Computed values

amorphous InGaZnO4 of low density (4.75 g/cm³), Zn atom (bonded to 4 O; 2.47 Å from the defect) at an O vacancy holding two H (charge +2; as one H on metal and a hydroxyl; the missing O was bonded to 2 In and 1 Ga; nearest metals Ga at 1.7 Å, In at 2.0 Å, In at 2.3 Å, In at 3.6 Å and Zn at 4.6 Å) | LAK on r2SCAN geometries (remark: such values missed their lab check; a learned potential made the glass) | quadrupole coupling C_Q of ⁶⁷Zn: 30.0 MHz